Computed values

formula & space group & system & method & result \\
\hline
Rh-Pt-Cu compound RhPt3Cu12 & P4/mmm & - & rMGGAC & DOS within ~0.4 eV of E_F 0.549 states/eV per atom \\
IrNi2Sb6 (iridium nickel antimonide) & P-31m & - & optPBE-vdW & DOS within ~0.2 eV of E_F 0.338 states/eV per atom \\
PbRa2TeO6 & Fm-3m & - & r2SCAN+rVV10 & theoretical bandgap 2.2 eV \\
HfI3 (hafnium triiodide) & P-31m & neutral hafnium vacancy defect, periodic cell with 24 atoms & r2SCAN+D3(BJ) & average outward movement of the atoms coordinating the defect site -0.088 angstrom; maximum change in position of a host atom 0.349 angstrom \\